{"formula": "WMoO6", "case": "two-dimensional structure, biaxial strain ε∥ = +1.5%", "xc": "revTPSS", "remark": "doubtful", "ionization energy [eV]": 8.26}
{"formula": "Bi2STe2", "case": "two-dimensional structure", "xc": "PBE+D3(BJ)", "remark": "doubtful", "ionization energy [eV]": 6.17}
{"formula": "CaH2O2", "case": "two-dimensional structure, biaxial strain ε∥ = +0.75%", "xc": "HSE06@PBE", "ionization energy [eV]": 6.37}
{"formula": "Bi3SbTe6", "case": "two-dimensional structure, biaxial strain ε∥ = -1.5%", "xc": "DFT-PBEsol", "ionization energy [eV]": 5.10}
{"formula": "VReS2Se2", "case": "two-dimensional structure", "xc": "DFT (LDA)", "remark": "doubtful", "ionization energy [eV]": 5.74}
{"formula": "Ga2SeS", "case": "two-dimensional structure", "xc": "DFT-PBE", "remark": "doubtful", "ionization energy [eV]": 5.57}
{"formula": "MoTe2", "case": "two-dimensional structure", "xc": "WC", "ionization energy [eV]": 4.89}
{"formula": "WMoS2Se2", "case": "two-dimensional structure, biaxial strain ε∥ = +1.6%", "xc": "hybrid DFT (HSE06)", "remark": "doubtful", "ionization energy [eV]": 5.78}
{"formula": "Bi3Sb3SeS2Te6", "case": "sheet, -0.8% biaxial strain in its plane", "xc": "DFT-PBEsol", "remark": "doubtful", "ionization energy [eV]": 4.91}
{"formula": "HfZrSnSe6", "case": "two-dimensional structure", "xc": "WC", "ionization energy [eV]": 5.74}
{"formula": "WS2", "case": "two-dimensional structure", "xc": "rVV10", "ionization energy [eV]": 5.82}
{"formula": "W2SeS3", "case": "two-dimensional structure", "xc": "HSE06@PBE", "remark": "doubtful", "ionization energy [eV]": 5.50}